Calculated properties

Crystal  System  Functional  Remark  log10 uptake-rate ratio, Cu(111) vs. bare HfO$_2$, at 150 °C  log10 uptake-rate ratio, Cu(111) vs. bare HfO$_2$, at 250 °C  log10 uptake-rate ratio, Cu(111) vs. bare HfO$_2$, at 350 °C
bare Cu(111) compared with bare amorphous HfO$_2$  initial uptake of (cyclopentadienyl)tris(dimethylamido)hafnium with no inhibitor, precursor partial pressure 10 Pa  transition-state theory on optB88-vdW//r2SCAN+rVV10 (no better than guessing on published processes)  r2SCAN+rVV10 missed its lab check on sticking probabilities; first steps on ideal surfaces, not a film's selectivity; one patch of a glass that a learned potential made; this approach missed its lab check on selectivity; uptake on Cu(111) may be too high; uptake on bare HfO2 may be too high  -0.1  -0.8  -1.6